Within r²SCAN, a neutral yttrium vacancy defect (11-fold site) in Bi2GaY6 (P-62m) (vs. pure elements, 27 atoms/cell) is found to have a defect formation energy of 1.72 eV.
A neutral magnesium vacancy defect (site 1 of 2) in Mg2O6Sn3Zn (Pm) (vs. pure elements, 24 atoms/cell) was studied in HSE06+D3(BJ) (remark: doubtful: it includes the strain energy of another functional's geometry), where its defect formation energy equals 6.50 eV.
Within HSE06, neutral hydrogen in an interstitial position in Mo5Ta3 (Im-3m) (Ta-rich environment, 32 atoms per supercell) (remark: doubtful: it includes the strain energy of another functional's geometry) is found to have a defect formation energy of -0.09 eV.
Within r²SCAN, a neutral manganese vacancy defect in GaMnPd2 (P4/mmm) (vs. pure elements, 32 atoms/cell) is found to have a defect formation energy of 0.97 eV.
A neutral barium self-interstitial in Ba2Ga5SnSr3 (P-6m2) (vs. pure elements, 33 atoms/cell) was studied in r²SCAN (remark: doubtful), where its defect formation energy equals 3.35 eV.
Neutral hydrogen in an interstitial position in monoclinic Ba2CoO7Si2 (vs. pure elements, 24 atoms/cell) was studied in r2SCAN+rVV10, where its defect formation energy equals 1.71 eV.
A neutral chromium vacancy defect in Cr4Mo5 (I4/mmm) (Cr-rich environment, 27 atoms per supercell) was studied in HSE06 (remark: doubtful: it includes the strain energy of another functional's geometry), where its defect formation energy equals 2.61 eV.
A neutral sulfur vacancy defect (site 2 of 2) in SSeZr (Pmn21) (vs. pure elements, 24 atoms/cell) was studied in LDA (remark: doubtful: it includes the strain energy of another functional's geometry), where its defect formation energy equals 3.92 eV.
Within rVV10, a neutral selenium vacancy defect (site 3 of 5) in Pt3Se5Te3Zr (P3m1) (vs. pure elements, 36 atoms/cell) is found to have a defect formation energy of 1.71 eV.
Within r²SCAN, a neutral phosphorus vacancy defect (next to 4 Al) in ordered In0.5Al0.5P0.5Sb0.5 (R3m) (vs. pure elements, 32 atoms/cell) is found to have a defect formation energy of 3.72 eV.
Neutral cesium on the strontium site in cesium strontium fluoride (P4/mbm) (vs. pure elements, 40 atoms/cell) was studied in r2SCAN+D3(BJ) (remark: doubtful: it includes the strain energy of another functional's geometry), where its defect formation energy equals 7.79 eV.
Within r²SCAN, a neutral Li interstitial in La2ScFeO6 (P-1) (30-atom cell, from the pure elements) (remark: not the ground state; doubtful: it includes the strain energy of another functional's geometry) is found to have a defect formation energy of 1.16 eV.